{"compound": "BaAuZn2Al", "space_group": "I4mm", "method": "r2SCAN", "unsigned quadrupole coupling constant (QCC) of Au [MHz]": 155, "highest nuclear quadrupole resonance frequency of gold [MHz]": 77.4}
{"compound": "Sc2AuAl2", "space_group": "P4/mbm", "method": "r2SCAN", "unsigned quadrupole coupling constant (QCC) of Au [MHz]": 93.8, "highest nuclear quadrupole resonance frequency of gold [MHz]": 46.9}